## Pb2Hg3S4Se [R3m]
r2SCAN results
volume: 30 Å³ per atom